NiCu2Al (P3m1) / MACE-MPA-0 (machine-learned potential) / bulk modulus: 135 GPa
Na2LiSb (P63mc) / GGA-PBEsol / bulk modulus: 20 GPa
InGaAlP3 (No. 44) / r²SCAN / bulk modulus: 81 GPa
MgCd3ZnTe5 (No. 160) / GGA-PBEsol / bulk modulus: 42 GPa
chalcopyrite MgGeAs2 / GGA-PBEsol / bulk modulus: 57 GPa
CsKBa4As2Br4 (No. 44) / GGA-PBE / bulk modulus: 20 GPa
Cd3ZnTe3Se (No. 160) / GGA-PBEsol / bulk modulus: 47 GPa
Mg4Ag3Au (No. 229) / LDA / bulk modulus: 88 GPa
Be3La2As4 (No. 187) / PET-MAD-S 1.6 (machine-learned potential) / bulk modulus: 63 GPa
Sc3CdC (No. 221) / SevenNet-l3i5 (machine-learned potential) / bulk modulus: 91 GPa
Cs2Pb2IBr5 (No. 139) / GGA-PBE / bulk modulus: 18 GPa
Cd2As3P (No. 5) / GGA-PBEsol / bulk modulus: 46 GPa
ZrTiPt2Si2 (No. 31) / PET-OMat-S (machine-learned potential) / bulk modulus: 184 GPa
Co3Al4 (Cm) / PET-OMat-S (machine-learned potential) / bulk modulus: 117 GPa
K2Na3Ag3Se4 (No. 8) / SevenNet-0 (machine-learned potential) / bulk modulus: 19 GPa
Rh2GeSi (No. 31) / PET-OMat-S (machine-learned potential) / bulk modulus: 172 GPa